Simulation summary

Task: estimate the a hydrogen-like model (on r2SCAN's band mass) result for interstitial H in Ag₈GeS₆ (Pna2₁, No. 33) (remark: a hydrogen-like estimate).
Answer: donor level below the CBM 0.01 eV and deepest defect transition level, from the nearer of the VBM and CBM 0.01 eV

Q: What does r2SCAN+rVV10, against HSE06's band edges give for interstitial H in chalcopyrite CuAlTe₂?
A: The donor level below the CBM is 1.73 eV, the acceptor CTL w.r.t. VBM is 0.53 eV, the deepest defect transition level, from the nearer of the VBM and CBM is 0.53 eV and the E_f(H_i⁺, EF = E_VBM) is 1.35 eV.

Q: What does r2SCAN, against HSE06's band edges give for interstitial H in copper aluminum iodide (CuAlI₄) (P4̄2c, No. 112)?
A: The donor level below the CBM is 2.50 eV, the deepest defect transition level, from the nearer of the VBM and CBM is 1.34 eV, the acceptor CTL w.r.t. VBM is 1.34 eV and the E_f(H_i⁺, EF = E_VBM) is 0.93 eV.

Task: estimate the r2SCAN, against HSE06's band edges result for interstitial H in barium titanium oxide (BaTi₃O₇) (C2/c, No. 15).
Answer: donor level below the CBM 0.42 eV, deepest defect transition level, from the nearer of the VBM and CBM 0.42 eV and formation energy of H_i⁺ at the VBM relative to H₂ gas -2.44 eV

Q: What does r2SCAN, against HSE06's band edges give for a substitutional Cl impurity at the O site in CaHf₂GeO₇ (Cmcm, No. 63)?
A: The donor level below the CBM is 1.24 eV, the acceptor CTL w.r.t. VBM is 4.89 eV and the deepest defect transition level, from the nearer of the VBM and CBM is 1.24 eV.

Q: What does r2SCAN, against HSE06's band edges give for interstitial Li in thorium hafnium oxide (Th₃HfO₈) (P2₁/c, No. 14)?
A: The donor level below the CBM is 1.09 eV, the acceptor CTL w.r.t. VBM is 5.21 eV and the deepest defect transition level, from the nearer of the VBM and CBM is 1.09 eV.

Task: estimate the r2SCAN, against HSE06's band edges result for a substitutional Sb impurity at the Te site in sodium barium telluride (Na₂BaTe₂) (P3̄m1, No. 164).
Answer: donor level below the CBM 2.72 eV, dopant acceptor ionization energy EA − EV 1.25 eV and deepest defect transition level, from the nearer of the VBM and CBM 1.25 eV

Task: estimate the r2SCAN, against HSE06's band edges result for a substitutional As impurity at the Se site in LiSrMgGaSe₄ (I4̄, No. 82).
Answer: donor level below the CBM 2.58 eV, acceptor CTL w.r.t. VBM 1.37 eV, deepest defect transition level, from the nearer of the VBM and CBM 1.37 eV, acceptor-related emission peak energy 1.48 eV and defect capture barrier Eb (classical) 0.96 eV

Task: estimate the r2SCAN, against HSE06's band edges result for interstitial H in lithium copper zinc telluride (LiCuZnTe₂) (R3m, No. 160).
Answer: donor level below the CBM 1.15 eV, acceptor CTL w.r.t. VBM 0.57 eV, deepest defect transition level, from the nearer of the VBM and CBM 0.57 eV and formation energy of H_i⁺ at the VBM relative to H₂ gas 1.64 eV

Task: estimate the r2SCAN+rVV10, against HSE06's band edges result for a substitutional P impurity at the S site in Mg₃Al₄As₆S₈Cl₂ (P3̄m1, No. 164).
Answer: donor level below the CBM 1.93 eV, acceptor CTL w.r.t. VBM 0.25 eV and deepest defect transition level, from the nearer of the VBM and CBM 0.25 eV

Q: What does r2SCAN+rVV10, against HSE06's band edges give for a substitutional N impurity at the O site in LaAgOS (P4/nmm, No. 129)?
A: The donor level below the CBM is 1.93 eV, the dopant acceptor ionization energy EA − EV is 0.48 eV and the deepest defect transition level, from the nearer of the VBM and CBM is 0.48 eV.

Task: estimate the r2SCAN, against HSE06's band edges result for interstitial H in copper titanium telluride (Cu₄TiTe₄) (P4̄3m, No. 215).
Answer: donor level below the CBM 1.11 eV, acceptor CTL w.r.t. VBM 0.56 eV and deepest defect transition level, from the nearer of the VBM and CBM 0.56 eV